Calculated properties

Formula & Symmetry & Functional & Result \\
\hline
Cr$_3$BeP$_2$ & Pmc2$_1$ & r²SCAN & density 5.23 g/cm³; energy above competing phases 79 meV/atom; cohesive energy 3.88 eV/atom; states at Fermi level 0.38 per eV per atom \\
InGa$_3$S$_6$ & P3$_1$ & r2SCAN+rVV10 & formation energy -0.79 eV per atom \\
NaLi$_2$MnAl$_3$O$_7$ & R3m & r2SCAN+U & bulk modulus 144 GPa \\
Si$_3$As$_{16}$ & I-42d & r²SCAN & formation energy -0.01 eV per atom \\